First-principles data

We ran r2SCAN+rVV10 on a gain peak (mostly the rock of CH3 bonded to C) in the infrared difference spectrum (after less before, reacting groups only, field normal to the surface, 20 cm-1 line width) of the step O-AlMe(OiPr)* + H2O → O-Al(OH)(OiPr)* + CH4 (earlier: AlMe2(OiPr) monomer binds at O-H and loses Me as CH4) on amorphous InGaZnO4 with 6.9 OH per nm² (1.2 nm² cell) (remark: not checked against measurements; one small patch, and a learned potential made the glass; the product may have lower forms) and found that its IR intensity increase ΔI per cell, as one line of the same peak height is 6.2 km/mol.

We ran r2SCAN+rVV10 on a gain peak (mostly the C-C stretch of CH bonded to two C and Pt; the lower in wavenumber of 2 such) in the infrared difference spectrum (after less before, reacting groups only, field normal to the surface, 20 cm-1 line width) of the step Pt(MeCp)Me3 → C9H15Pt* + H* (Pt(MeCp)Me3 dissociates at a C-H bond of the ring's methyl) on Ir(111) with 0.25 ML of O in fcc hollows, (2×2) (1.0 nm² surface cell) (remark: not checked against measurements; the product may have lower forms) and found that its IR intensity increase ΔI per cell, as one line of the same peak height is 10 km/mol.

We ran r2SCAN+rVV10 on a gain peak (mostly the symmetric C-H stretch of CH3 bonded to N) in the infrared difference spectrum (after less before, reacting groups only, field normal to the surface, 20 cm-1 line width) of the step Mg-O-H* + Hf(NMe2)4 → Mg-O-Hf(NMe2)3* + HNMe2 (earlier: MgCp2 binds at O-H and loses Cp as CpH, then H2O replaces the grafted group's Cp with OH, releasing CpH) on α-cristobalite SiO2(101) with 4.9 single silanols per nm² (1.6 nm² cell) (remark: not checked against measurements; other bonds also changed, which the equation doesn't show; the product may have lower forms) and found that its IR intensity increase ΔI per cell, as one line of the same peak height is 130 km/mol.

When a gain peak (mostly the Si-H stretch of SiH bonded to three Si) in the infrared difference spectrum (after less before, reacting groups only, field normal to the surface, 20 cm-1 line width) of the step Ge2H6(g) → GeH3* + GeH3* (at two bonded surface atoms (bare Ge and bare Ge)) on H/Si(110) (H-capped everywhere but the reacting site) (1.3 nm² surface cell) is calculated with r2SCAN+rVV10 (remark: not checked against measurements; the product may have lower forms), the IR intensity increase ΔI per cell, as one line of the same peak height is 5.8 km/mol.

We ran r2SCAN+rVV10 on a gain peak (mostly the N-C stretch of CH2 bonded to C and N) in the infrared difference spectrum (after less before, reacting groups only, field normal to the surface, 20 cm-1 line width) of the step Si-H* + Hf(NEtMe)4 → Si-Hf(NEtMe)3* + HNEtMe on hydrogen-terminated Si0.5Ge0.5(100) (2×1 reconstruction, one hydrogen atom at each end of every dimer) (1.2 nm² surface cell) (remark: not checked against measurements; one random arrangement of the alloy; the product may have lower forms) and found that its IR intensity increase ΔI per cell, as one line of the same peak height is 20 km/mol.

We ran r2SCAN+rVV10 on a gain peak (mostly the antisymmetric C-H stretch of CH3 bonded to Si) in the infrared difference spectrum (after less before, reacting groups only, field normal to the surface, 20 cm-1 line width) of the step SiHMe3 → SiMe3* + H* on pristine Mo(110) (1.1 nm² surface cell) (remark: not checked against measurements; the product may have lower forms) and found that its IR intensity increase ΔI per cell, as one line of the same peak height is 2.8 km/mol.

When a gain peak (mostly the O-H stretch of weakly hydrogen-bonded OH bonded to Ge and Hf) in the infrared difference spectrum (after less before, reacting groups only, field normal to the surface, 20 cm-1 line width) of the step O-H* + HfCl4 → O-HfCl3* + HCl on Ge(100)-(2×1) surface made up of H–Ge–Ge–OH dimers with all OH groups on one side of the row (1.3 nm² surface cell) is calculated with r2SCAN+rVV10 (remark: not checked against measurements; the product may have lower forms), the IR intensity increase ΔI per cell, as one line of the same peak height is 23 km/mol.

When a gain peak (mostly the symmetric C-H stretch of CH3 bonded to Pt) in the infrared difference spectrum (after less before, reacting groups only, field normal to the surface, 20 cm-1 line width) of the step Pt(MeCp)Me3 → C9H15Pt* + H* (Pt(MeCp)Me3 dissociates at a C-H bond of the ring's methyl) on pristine Ru(0001) (1.0 nm² surface cell) is calculated with r2SCAN+rVV10 (remark: not checked against measurements; the product may have lower forms), the IR intensity increase ΔI per cell, as one line of the same peak height is 22 km/mol.

When a gain peak (mostly the O-H stretch of weakly hydrogen-bonded OH bonded to three La) in the infrared difference spectrum (after less before, reacting groups only, field normal to the surface, 20 cm-1 line width) of the step O-H* + SiMe3(NMe2) → O-SiMe3* + HNMe2 on hydroxylated hexagonal La2O3(0001), with 10.0 OH per nm² (1.2 nm² cell) is calculated with r2SCAN+rVV10 (remark: not checked against measurements; one of several forms of this termination; the product may have lower forms), the IR intensity increase ΔI per cell, as one line of the same peak height is 26 km/mol.

We ran r2SCAN+rVV10 on a gain peak (mostly the N-H stretch of NH bonded to two Si; the higher in wavenumber of 2 such) in the infrared difference spectrum (after less before, reacting groups only, field normal to the surface, 20 cm-1 line width) of the step N-H* + Hf(NMe2)4 → N-Hf(NMe2)3* + HNMe2 on β-phase Si3N4 (10-10) surface with areal densities of 4.5 NH2/nm² and 4.5 NH/nm² (1.3 nm² surface cell) (remark: not checked against measurements; the product may have lower forms) and found that its IR intensity increase ΔI per cell, as one line of the same peak height is 23 km/mol.

When a gain peak (mostly the antisymmetric C-H stretch of CH3 bonded to N; the higher in wavenumber of 2 such) in the infrared difference spectrum (after less before, reacting groups only, field normal to the surface, 20 cm-1 line width) of the step C-H* + Hf(NMe2)4 → C-Hf(NMe2)3* + HNMe2 on H-terminated diamond(111) (one H per surface C atom) (0.9 nm² surface cell) is calculated with r2SCAN+rVV10 (remark: not checked against measurements; the product may have lower forms), the IR intensity increase ΔI per cell, as one line of the same peak height is 10 km/mol.

We ran r2SCAN+rVV10 on a gain peak (mostly the antisymmetric C-H stretch of CH3 bonded to In) in the infrared difference spectrum (after less before, reacting groups only, field normal to the surface, 20 cm-1 line width) of the step InMe3 → InMe2* + Me* on pristine Rh(111) (1.0 nm² surface cell) (remark: not checked against measurements; the product may have lower forms) and found that its IR intensity increase ΔI per cell, as one line of the same peak height is 5.7 km/mol.

We ran r2SCAN+rVV10 on a gain peak (mostly the O-H stretch of OH bonded to two Zr) in the infrared difference spectrum (after less before, reacting groups only, field normal to the surface, 20 cm-1 line width) of the step O-H* + MoO2Cl2 → O-MoO2Cl* + HCl on hydroxylated m-ZrO2(001) (7.5 μ-OH per nm²) (1.1 nm² surface cell) (remark: not checked against measurements; the product may have lower forms) and found that its IR intensity increase ΔI per cell, as one line of the same peak height is 25 km/mol.

We ran r2SCAN+rVV10 on a gain peak (mostly the umbrella of CH3 bonded to S) in the infrared difference spectrum (after less before, reacting groups only, field normal to the surface, 20 cm-1 line width) of the step OH* + MeSO3H → O3SMe* + H2O on OH-covered monoclinic HfO2(-111) (2.3 terminal OH nm⁻², 2.3 bridging OH nm⁻²) (1.3 nm² surface cell) (remark: not checked against measurements; the product may have lower forms) and found that its IR intensity increase ΔI per cell, as one line of the same peak height is 14 km/mol.

We ran r2SCAN+rVV10 on a gain peak (mostly the bend of OH bonded to three Al; the 2nd highest in wavenumber of 3 such) in the infrared difference spectrum (after less before, reacting groups only, field normal to the surface, 20 cm-1 line width) of the step O-H* + HfCl4 → O-HfCl3* + HCl on hydroxylated α-Al2O3(1-102), with 4.1 terminal OH and 4.1 bridging OH per nm² (1.2 nm² cell) (remark: not checked against measurements; the product may have lower forms) and found that its IR intensity increase ΔI per cell, as one line of the same peak height is 5.4 km/mol.

We ran r2SCAN+rVV10 on a gain peak (mostly the C-O stretch of CO bonded to Mo; the highest in wavenumber of 3 such) in the infrared difference spectrum (after less before, reacting groups only, field normal to the surface, 20 cm-1 line width) of the step Mo(CO)6 → Mo(CO)5* + CO* on pristine Cu(111) (0.9 nm² surface cell) (remark: not checked against measurements; the product may have lower forms) and found that its IR intensity increase ΔI per cell, as one line of the same peak height is 670 km/mol.